| Crystal | Space group | Case | Method | Remark | Result |
|---|---|---|---|---|---|
| MFM capacitor at 0 V (ferroelectric: Pca21 ZrO₂ (111), both electrodes: Au (111)) | - | 6 cation planes thick, fcc Au strained to fit the film, abrupt single-domain model, polarization counted from cubic fluorite, at the interface that the polarization points away from | r²SCAN+rVV10 | not checked against measurements; the electrode is strained by up to 6.8%; an electrode reconstructed | N_contacts/A for O(film)–Au(electrode) 4.4 per nm²; minimum d(O–Au) across the interface (film O, electrode Au) 2.16 angstrom; average O(film)–Au(electrode) bond length 2.18 angstrom; N_contacts/A for Zr(film)–Au(electrode) 15.3 per nm²; minimum d(Zr–Au) across the interface (film Zr, electrode Au) 3.45 angstrom; average Zr(film)–Au(electrode) bond length 3.62 angstrom |
| bare Ru(0001) | - | band of the antisymmetric Ru-C stretch of C bonded to two C and four Ru (mixed with the antisymmetric Ru-C stretch of CH bonded to two C and two Ru; one mode per cell) at the reacting site after the step RuCp2 → C10H9Ru* + H* (RuCp2 dissociates at a C-H bond of a ring), 1.0 nm² cell | r²SCAN+rVV10 | the product may have lower forms | avg. bond length (stretching bonds) 2.214 angstrom; axial component of the bond's Cartesian interatomic force constant 5.2 eV/Å²; assigned motion's contribution to the vibrational band 33 % |
| amorphous phase of In-Ga-Zn-O with 1:2:1 cation stoichiometry | - | O atom (bonded to 2 Ga and 1 Zn at 1.88 to 1.95 Å), melt-quench model no. 8, without defects | LAK on r²SCAN geometries | such values missed their lab check; a learned potential made the glass | ¹⁷O quadrupolar coupling constant C_Q 3.84 MHz |
| indium(III) phosphide | F4̄3m, no. 216 | P-site Ga at the 90° In-core Shockley partial, Burgers vector 1/6⟨112⟩, line along ⟨110⟩, glide plane (111), core structure: glide set, with the double-period reconstruction, one defect per 16.7 Å of line | r2SCAN | this method missed its lab check in Si; includes the potential of a charged line, which depends on the cell | binding energy to the dislocation, positive if they attract, Fermi level 64% of the way up the gap, charge +2 at the core and -1 in the bulk 1.52 eV; defect–dislocation binding energy for q = +1, positive for attraction 2.10 eV |
| amorphous In-Zn mixed oxide with a molar In-to-Zn ratio of 2:1 | - | O atom (bonded to 1 In and 3 Zn; 3.31 Å from the defect) at an O vacancy (charge +2; the missing O was bonded to 2 In and 1 Zn; nearest metals Zn at 1.5 Å, In at 2.1 Å, Zn at 2.7 Å, In at 2.9 Å and Zn at 3.1 Å) | r2SCAN | not checked against measurements; a learned potential made the glass; without the cell's charged background, about 0.2 eV higher per unit of positive charge; with the core hole its sign may differ | initial-state O 1s core-level binding energy shift relative to the O average in the defect-free film -0.64 eV; change in the atom's initial-state O 1s binding energy on introducing the defect -0.09 eV |
| reaction H₂O₂ + GeF₃(NH₂) → NH₃ + GeF₃(OOH) in aqueous solution | - | 1 molar in pure water, molecules treated as undissociated, explicit solvent omitted | DLPNO-CCSD(T)/CBS//B3LYP-D4 plus ωB97M-V/SMD solvation | checked against only a few measurements | Δ_rG(25 °C) 32.7 kJ/mol |
| a free-standing (-111) film of 6 cation layers cut from monoclinic (P21/c) ZrO2 | - | bare, doped with 1 N for O and 1 F for O per 44 Å² cell, dopants in the second cation layer | PBEsol on r²SCAN+rVV10 geometries | the same calculation in r2SCAN+rVV10 missed its lab check | E_seg relative to the film center (negative favors segregation) -0.093 eV per N |
| aqueous-phase rupture of the Si-H bond of the Si model Si(SiH₃)(OH)₂-H by OH⁻ accompanied by N(CH₃)₄⁺ | - | associative route in 1 M pre-associated etchant with 3 extra explicit solvent waters | r²SCAN-D4/SMD//B3LYP-D4 | this method missed its lab check | complexation free energy at 25 °C (reactant complex minus separated reactants) -22.8 kJ/mol; ΔG_IM relative to the sum of the isolated reactants (adduct intermediate, T = 25 °C) 3.3 kJ/mol; G(TS2) − G(separated reactants) for the Si–H bond-breaking and H-transfer step at 25 °C 21.9 kJ/mol; G(product complex) − G(separated reactants) at 25 °C -114.5 kJ/mol |
| bulk BAs (F-43m) in which 1.56% of the boron sites are occupied by silicon (impurity density 5.7×10²⁰ cm⁻³) | - | periodic neutral impurities, r2SCAN lattice of the undoped host, spin-orbit coupling neglected | HSE06 on r²SCAN geometries | not checked against measurements | Fermi level position above the CBM (pristine host, same electron density, compensating jellium) 0.206 eV |
| diamond-cubic Ge | Fd-3m | B on Ge's site next to N on Ge's site, net spin 0 μB at charge 0 and 1 μB at charge -1 | DD-r²SCAN | the pair isn't bound at some charges; from an extrapolated curve; such barriers missed their lab check, and real ones can be far lower | ΔE_b for hole capture, q = -1 (classical, from potential energy curves along the configuration coordinate) 0.39 eV |
| CuAu-I ordered InGaAs2 | P-4m2 | Be on Ga's site, In and Ga in alternate (001) planes (the real alloy is mostly random), charge -1, atom: As with 1 Be at 2.32 Å, 1 Ga at 2.47 Å and 2 In at 2.61 Å, 2.3 Å from the defect | r²SCAN ΔSCF | such values missed their lab check; one k-point can split like atoms by about 0.3 eV | As 3d BE shift vs. pristine crystal -0.41 eV; As 3d BE shift due to initial-state effects, relative to the perfect lattice -0.45 eV; final-state relaxation contribution to the As 3d BE shift from the perfect-lattice value 0.04 eV |
| SiO₂(101) (α-cristobalite, 4.9 single silanols/nm²) | - | reaction O-H* + Si2Cl6 + NH3 → O-Si(SiCl3)Cl2* + NH3·HCl (first ligand exchange; SiCl3 = trichlorosilyl), cell area 1.63 nm² | RPBE//r²SCAN+rVV10 | r2SCAN+rVV10 missed its lab check on barriers; the saddle covers only part of the step | transition-state energy above the adsorbed reactants 0.38 eV; energy of the transition state with respect to the infinitely separated reactants 0.42 eV |